We ran vdW-DF-cx on LaY<sub>3</sub>O<sub>6</sub> in R3 ((0001) plane strained biaxially by -1.5%) and found that its calculated direct gap E<sub>g</sub>,dir is 4.662 eV.
We ran revPBE+D3(BJ) on In<sub>3</sub>GaSe<sub>4</sub> in Pm and found that its calculated direct gap E<sub>g</sub>,dir is 0.399 eV.
We ran r2SCAN meta-GGA on zinc-blende AlP and found that its calculated direct gap E<sub>g</sub>,dir is 3.908 eV. As measured, AlP (F-43m) has a smallest direct gap of 3.62 eV.
When ScCu<sub>2</sub>AlO<sub>4</sub> in P-3m1 (lattice fixed to that of ScCu<sub>2</sub>GaO<sub>4</sub>) is calculated with HSE06 hybrid DFT, the calculated direct gap E<sub>g</sub>,dir is 3.777 eV.